Computed values

Task: estimate the DFT-PBEsol result for La8AgAuAl2 (I4/mmm, #139) (remark: doubtful: the cell and its end members may not have kept one structure).
Answer: energy of mixing from La4AgAl and La4AuAl in the P4/mmm structure -3.075 meV/atom